Computed values

With LDA, we obtain for Ta substituting for Nb in Sr3Nb4O12 [Im-3] (1 in 8) (remark: doubtful: it includes the strain energy of another functional's geometry) a substitutional energy of -1.0 eV.
Calculations on a (001)-oriented CaIrIn2 surface [Cmcm, #63] (t_film = 8.0 Å) with vdW-DF-C09 yield a vacuum work function of 3.7 eV.